First-principles data

At the LDA+U level, a nickel atom occupying a boron lattice site in hexagonal K3B2Ta3O12 (P-62m, no. 189) (1/4 substitution) shows a net spin moment of the cell of 3 μB and a largest spin moment on one atom of 1.702 μB. At the DFT-PBEsol level, a lithium atom occupying a cadmium lattice site (next to 1 S and 3 Se) in trigonal Cd2Zn2S3Se (P3m1, no. 156) (1/8 substitution) (remark: doubtful: the moment doesn't fit the electron count, so bands are partly filled on this k-mesh) shows a net spin moment of the cell of 0.555 μB and a largest spin moment on one atom of 0.056 μB. At the MS2 level, a neutral Al vacancy (next to 3 N and 1 P) in Al3NP2 (P3m1) (24-atom cell) (remark: doubtful: the moment doesn't fit the electron count, so bands are partly filled on this k-mesh) shows a net spin moment of the cell of 1.887 μB and a largest spin moment on one atom of 0.203 μB. According to HSE03, an arsenic atom occupying a selenium lattice site in rhombohedral CdHgSSe (R3m, no. 160) (1/7 substitution) has a net spin moment of the cell of 1.002 μB and a largest spin moment on one atom of 0.178 μB. According to DFT-PBE, a sodium atom occupying a magnesium lattice site in tetragonal Rb2Mg2SbBi (P4mm, no. 99) (1/8 substitution) (remark: doubtful) has a net spin moment of the cell of 0.283 μB and a largest spin moment on one atom of 0.057 μB. At the DFT-PBE level, a neutral vacant gallium site in rhombohedral ordered Ga0.5Al1.5O3 (R3, no. 146) (simulation box of 40 atoms) shows a net spin moment of the cell of 3 μB and a largest spin moment on one atom of 0.411 μB. At the mBJ level, Y substituting for Zr (site 2 of 2) in ZrO2 (C2/m) (25% Y) shows a net spin moment of the cell of 1 μB and a largest spin moment on one atom of 0.740 μB. At the vdW-DF-C09 level, P substituting for C in CsY2CAs (P4mm) (1 in 6) (remark: doubtful) shows a net spin moment of the cell of 0.245 μB and a largest spin moment on one atom of 0.040 μB. At the DFT-PBE level, a hafnium atom occupying a niobium lattice site in rhombohedral Li2TaNbO6 (R3, no. 146) (1/4 substitution) shows a net spin moment of the cell of 1 μB and a largest spin moment on one atom of 0.084 μB. According to revPBE, Fe substituting for Ga (site 1 of 2) in InGa2N3 (P63mc) (1 in 12) has a net spin moment of the cell of 5 μB and a largest spin moment on one atom of 3.901 μB. According to revTPSS, a neutral vacant antimony site (site 1 of 6) in trigonal InGa4AlSb6 (P3m1, no. 156) (simulation box of 36 atoms) (remark: doubtful) has a net spin moment of the cell of 0.111 μB and a largest spin moment on one atom of 0.010 μB. According to DFT-PBE, Pb substituting for In in wurtzite InP (P63mc) (1 in 18) (remark: doubtful) has a net spin moment of the cell of 0.249 μB and a largest spin moment on one atom of 0.025 μB. According to DFT (LDA), a neutral vacant hydrogen site in monoclinic Li4PH (C2/c, no. 15) (simulation box of 24 atoms) (remark: doubtful: the moment doesn't fit the electron count, so bands are partly filled on this k-mesh) has a net spin moment of the cell of 0.584 μB and a largest spin moment on one atom of 0.022 μB. At the DFT-PBE level, a neutral vacant germanium site (site 1 of 2) in tetragonal HfZrGe2O8 (I-4, no. 82) (simulation box of 24 atoms) shows a net spin moment of the cell of 4 μB. At the HSE06+D3(BJ) level, a neutral Ge interstitial in SnGe2 (P-6m2) (36-atom cell) (remark: doubtful) shows a net spin moment of the cell of 0.482 μB and a largest spin moment on one atom of 0.033 μB. According to DFT (LDA), a nitrogen atom occupying an oxygen lattice site (4-fold site) in monoclinic HfO2 (P2_1/c, no. 14) (12.5% N doping) has a net spin moment of the cell of 1 μB and a largest spin moment on one atom of 0.578 μB. According to PBE+D3(BJ), a selenium atom occupying an iodine lattice site in rhombohedral NiBrI (R3m, no. 160) (1/8 substitution) (remark: doubtful: the moment doesn't fit the electron count, so bands are partly filled on this k-mesh) has a net spin moment of the cell of 0.774 μB and a largest spin moment on one atom of 1.234 μB. At the DFT (LDA) level, a neutral vacant antimony site in orthorhombic K2SbNbO6 (Pmm2, no. 25) (simulation box of 40 atoms) (remark: doubtful) shows a net spin moment of the cell of 4.956 μB. According to DFT (LDA), a lead atom occupying a gallium lattice site in GaN (1/18 substitution) has a net spin moment of the cell of 0.906 μB and a largest spin moment on one atom of 0.122 μB. According to WC, a neutral vacant gallium site (3-fold site) in orthorhombic Ga3AsN2 (Cmc2_1, no. 36) (simulation box of 36 atoms) has a net spin moment of the cell of 1 μB and a largest spin moment on one atom of 0.346 μB. At the RPBE+D3 level, neutral indium on the tellurium site (next to 3 Ga) in trigonal InGa3Te2Se2 (P3m1, no. 156) (simulation box of 32 atoms) (remark: doubtful) shows a net spin moment of the cell of 0.356 μB and a largest spin moment on one atom of 0.025 μB. According to MS2, a nitrogen atom occupying an oxygen lattice site (next to 1 Ge and 2 Si) in orthorhombic ordered Ge0.5Si0.5O2 (Pmn2_1, no. 31) (6.25% N doping) has a net spin moment of the cell of 1 μB and a largest spin moment on one atom of 0.311 μB. At the DFT-PBEsol level, a neutral vacant titanium site in orthorhombic BaTiO3 (Amm2, no. 38) (biaxial ε_∥ = -1.6% on (001), 30 atoms/cell) shows a net spin moment of the cell of 3.995 μB and a largest spin moment on one atom of 0.390 μB. At the revPBE level, Al substituting for Sn in HfSnO4 (Cmmm) (under +1.6% of biaxial strain in the (100) plane ({110} on the underlying tetragonal axes), 1 in 4) (remark: doubtful) shows a net spin moment of the cell of 0.183 μB and a largest spin moment on one atom of 0.024 μB. At the DFT-PBEsol level, a neutral vacant arsenic site in arsenopyrite (FeAsS) (simulation box of 36 atoms) (remark: doubtful: the moment doesn't fit the electron count, so bands are partly filled on this k-mesh) shows a net spin moment of the cell of 0.607 μB and a largest spin moment on one atom of 0.328 μB. According to DFT-PBEsol, a neutral Ti-on-Pb antisite in tetragonal PbTiO3 (P4mm) (30-atom cell) (remark: doubtful: the moment doesn't fit the electron count, so bands are partly filled on this k-mesh) has a net spin moment of the cell of 1.18 μB and a largest spin moment on one atom of 0.744 μB. At the DFT-PBE level, an arsenic atom occupying a selenium lattice site (site 5 of 6) in monoclinic W3MoS2Se6 (Pm, no. 6) (1/12 substitution) (remark: doubtful: the moment doesn't fit the electron count, so bands are partly filled on this k-mesh) shows a net spin moment of the cell of 0.637 μB and a largest spin moment on one atom of 0.108 μB. According to LDA (VWN), a carbon atom occupying a nitrogen lattice site (next to 5 Sc and 1 Y) in tetragonal Y2Sc2InN5 (I4/mmm, no. 139) (20% C doping) (remark: doubtful) has a net spin moment of the cell of 0.395 μB and a largest spin moment on one atom of 0.177 μB. According to r2SCAN+D3(BJ), Sb substituting for Mo in WMoS4 (P-6m2) (1 in 4) (remark: doubtful) has a net spin moment of the cell of 0.927 μB. According to DFT-PBE, a neutral copper interstitial in orthorhombic Al3BN4 (Cmc2_1, no. 36) (simulation box of 32 atoms) (remark: doubtful: the moment doesn't fit the electron count, so bands are partly filled on this k-mesh) has a net spin moment of the cell of 0.782 μB and a largest spin moment on one atom of 0.044 μB. According to DFT-PBEsol, a neutral vacant carbon site in cubic ordered Sn0.75Si0.25C (P-43m, no. 215) (simulation box of 32 atoms) (remark: doubtful: the moment doesn't fit the electron count, so bands are partly filled on this k-mesh) has a net spin moment of the cell of 0.666 μB and a largest spin moment on one atom of 0.093 μB. At the DFT (r2SCAN) level, a neutral vacant scandium site (site 1 of 3) in orthorhombic ordered Sc0.875Al0.125N (Cmmm, no. 65) (simulation box of 32 atoms) (remark: doubtful: the moment doesn't fit the electron count, so bands are partly filled on this k-mesh) shows a net spin moment of the cell of 1.518 μB and a largest spin moment on one atom of 0.197 μB.